Computed values

* CH2CHCH2 adsorbed on the Mo (111) facet: rev-vdW-DF2 (remark: this method missed its lab check) formation energy (against CH4(g) and H2(g)) 1.60 eV
* holes self-trapped as a peroxide in the +2 charge state in amorphous indium zinc oxide (In:Zn atomic ratio 1:5), on atoms within a few Å of an O site at the top of the valence band, originally bonded to Zn at 1.93 Å, Zn at 1.94 Å, Zn at 1.97 Å, Zn at 2.49 Å, Fermi level at the conduction band minimum, against the perfect film: hybrid DFT (HSE06) (remark: a learned potential made the glass; not checked against measurements, and a related check on crystals missed; one site in one model) formation energy (charge +2) 2.50 eV